rhombohedral SnCr$_2$ZnO$_6$ (R3, No. 146), substitutional fluorine impurity at the oxygen site (F$_{O}$) (site 2 of 2), site fraction 1/24
functional: DFT-LDA
remark: doubtful: it includes the strain energy of another functional's geometry
substitution energy: 0.88 eV

MgMn2Pd5 (C2/m), Ag substituting for Pd (next to 2 Mg, 4 Mn and 6 Pd), 1 in 20
functional: BEEF-vdW
remark: doubtful: it includes the strain energy of another functional's geometry
substitution energy: 0.76 eV

fergusonite NbLaO$_4$ (C2/c, No. 15), substitutional ruthenium impurity at the niobium site (Ru$_{Nb}$), site fraction 1/4
functional: DFT (PBEsol)
substitution energy: 7.57 eV

cubic CdMg$_3$Se$_4$ (P-43m, No. 215), substitutional antimony impurity at the selenium site (Sb$_{Se}$), site fraction 1/16
functional: DFT-LDA
remark: doubtful: it includes the strain energy of another functional's geometry
substitution energy: 3.14 eV

rhombohedral Al$_3$In$_4$P$_6$As (R3m, No. 160), substitutional tin impurity at the indium site (Sn$_{In}$) (site 1 of 4), site fraction 1/12
functional: DFT-LDA
remark: doubtful: it includes the strain energy of another functional's geometry
substitution energy: 1.23 eV

rhombohedral MnCaC$_2$O$_6$ (R-3, No. 148), substitutional bismuth impurity at the calcium site (Bi$_{Ca}$), site fraction 1/4
functional: WC
remark: doubtful: it includes the strain energy of another functional's geometry
substitution energy: 7.49 eV

Pd13Si2 (P-1), Bi substituting for Si, 1 in 4
functional: HSE06 hybrid DFT
substitution energy: 1.54 eV

fergusonite YNbO4 (C2/c), Ag substituting for Nb, 1 in 4
functional: HSE06 hybrid DFT
substitution energy: 14.35 eV

tetragonal Ta$_2$Si (I4/mcm, No. 140), substitutional magnesium impurity at the tantalum site (Mg$_{Ta}$), site fraction 1/16
functional: r²SCAN+SOC
substitution energy: 1.63 eV

Pt (Fm-3m), Pb substituting for Pt, 1 in 27
functional: HSE06 hybrid DFT
remark: doubtful: it includes the strain energy of another functional's geometry
substitution energy: -0.52 eV

monoclinic Co$_4$IrRu$_2$Ti (C2/m, No. 12), substitutional zinc impurity at the cobalt site (Zn$_{Co}$) (site 1 of 3), site fraction 1/16
functional: DFT (PBEsol)
substitution energy: 0.24 eV

monoclinic TiIn$_2$F$_6$ (C2/m, No. 12), substitutional chlorine impurity at the fluorine site (Cl$_{F}$) (site 1 of 2), site fraction 1/18
functional: SevenNet-0 (machine-learned potential)
substitution energy: 2.05 eV

monoclinic BiScCa$_2$O$_6$ (P2$_1$/c, No. 14), substitutional tin impurity at the bismuth site (Sn$_{Bi}$), site fraction 1/4
functional: HSE06 hybrid DFT
remark: doubtful: it includes the strain energy of another functional's geometry
substitution energy: -0.26 eV

tetragonal AlSr$_3$O$_4$F (I4/mcm, No. 140), substitutional germanium impurity at the aluminum site (Ge$_{Al}$), site fraction 1/4
functional: HSE06 hybrid DFT
remark: doubtful: it includes the strain energy of another functional's geometry
substitution energy: 5.85 eV

rhombohedral GeSi$_{11}$ (R3, No. 146), substitutional arsenic impurity at the germanium site (As$_{Ge}$), site fraction 1/4
functional: HSE06 hybrid DFT
remark: doubtful: it includes the strain energy of another functional's geometry
substitution energy: 0.62 eV

monoclinic Cd$_4$Mg$_2$S$_3$Se$_3$ (P2/m, No. 10), substitutional tellurium impurity at the selenium site (Te$_{Se}$) (next to 2 Cd and 4 Mg), site fraction 1/6
functional: DFT (PBEsol)
substitution energy: 1.07 eV

monoclinic Ga$_3$Rh$_2$Sr$_2$ (C2/m, No. 12), substitutional nickel impurity at the rhodium site (Ni$_{Rh}$), site fraction 1/8
functional: DFT (PBEsol)
substitution energy: 0.67 eV

A15 PtTi$_3$, substitutional niobium impurity at the titanium site (Nb$_{Ti}$), site fraction 1/24
functional: PET-OMAD-S (machine-learned potential)
substitution energy: 0.23 eV

rhombohedral SnHfMn$_2$O$_6$ (R3, No. 146), substitutional indium impurity at the manganese site (In$_{Mn}$) (6-fold site), site fraction 1/8
functional: r2SCAN meta-GGA
substitution energy: 2.55 eV

Cu2FeGeSe4 (Fmm2), Al substituting for Ge, 1 in 4
functional: r2SCAN meta-GGA
substitution energy: -1.54 eV

PtPdGe4 (R-3m), Ag substituting for Pt, 1 in 4
functional: r2SCAN meta-GGA
substitution energy: 2.14 eV

L12 Pt$_3$Fe (Pm-3m, No. 221), substitutional zirconium impurity at the iron site (Zr$_{Fe}$), site fraction 1/8
functional: HSE06 hybrid DFT
remark: not the ground state; doubtful: it includes the strain energy of another functional's geometry
substitution energy: -3.00 eV

Ni3B (Cmcm), Co substituting for Ni (14-fold site), 1 in 18
functional: HSE06 hybrid DFT
substitution energy: -0.14 eV

Sr2Co2O5 (Cm), Mn substituting for Co (site 1 of 2), 1 in 8
functional: DFT (PBEsol)
substitution energy: -2.25 eV

tetragonal Ti$_5$S$_4$ (I4/m, No. 87), substitutional chlorine impurity at the sulfur site (Cl$_{S}$), site fraction 1/12
functional: MACE-MPA-0 (machine-learned potential)
substitution energy: 1.45 eV

monoclinic ZrHf$_2$ScN$_4$ (P2/m, No. 10), substitutional sulfur impurity at the nitrogen site (S$_{N}$) (next to 3 Hf, 1 Sc and 2 Zr), site fraction 1/16
functional: DFT (PBEsol)
substitution energy: 2.54 eV

tetragonal Pd$_5$CrTe (P4/mmm, No. 123), substitutional sulfur impurity at the tellurium site (S$_{Te}$), site fraction 1/4
functional: r2SCAN meta-GGA
remark: not the ground state
substitution energy: 0.53 eV

tetragonal ZrSc$_4$N$_4$ (I4/m, No. 87), substitutional bismuth impurity at the scandium site (Bi$_{Sc}$), site fraction 1/16
functional: r2SCAN meta-GGA
substitution energy: 6.76 eV

Cu2HgSiSe4 (Pmn21), Sn substituting for Si, 1 in 4
functional: DFT (PBEsol)
substitution energy: 0.34 eV

cubic W (Pm-3n, No. 223), substitutional scandium (Sc$_{W}$) (12-fold site), site fraction 1/32
functional: r²SCAN+rVV10
substitution energy: 1.60 eV

orthorhombic RhIr$_2$Cr (Ama2, No. 40), substitutional palladium impurity at the rhodium site (Pd$_{Rh}$), site fraction 1/8
functional: TM
remark: doubtful: it includes the strain energy of another functional's geometry
substitution energy: 0.60 eV

ε-InSe (P-6m2, No. 187), substitutional vanadium impurity at the selenium site (site 1 of 2), site fraction 1/16
functional: PET-OMat-S (machine-learned potential)
remark: doubtful: it includes the strain energy of another functional's geometry
substitution energy: 3.74 eV